{"formula": "V_O at the 180° (010) DW in polar o-phase Hf0.5Zr0.5O2 (Pca2_1)", "case": "no sign change of the tetragonal order parameter at the wall, polar sheets in register, layer-by-layer cation order along c, charge 0 defect at (x, y, z) = (0.25, 0.75, 0.25) of the nonpolar parent cell, 3-fold O site, one every 53 Å² of wall, O remains in its metal tetrahedron during wall migration", "xc": "r2SCAN on r2SCAN+rVV10 geometries", "remark": "not checked against measurements", "easier-direction activation barrier for a domain-wall step across the defect [eV]": 0.036, "domain-wall step barrier through the defect, harder direction [eV]": 0.058, "highest overall energy barrier for domain-wall motion past the defect in the easier direction [eV]": 0.230, "overall energy barrier for the domain wall to pass the defect, harder direction [eV]": 0.256, "DW migration barrier, defect-free, same wall area [eV]": 0.158}